Computed values

At the PET-MAD-S 1.6 (machine-learned potential) level, Ge6 S3 Se1 Te2 (space group C2/m, monoclinic) (remark: without LO-TO splitting) shows a highest phonon wavenumber at q = 0 (without LO–TO splitting) of 209 1/cm.

At the PBE level, Ru3Ni5Ge2Si2 (space group P3m1) (+1.6% biaxial strain in the (0001) plane) shows an electronic density of states near the Fermi level (within about 0.4 eV) of 0.639 states/eV per atom.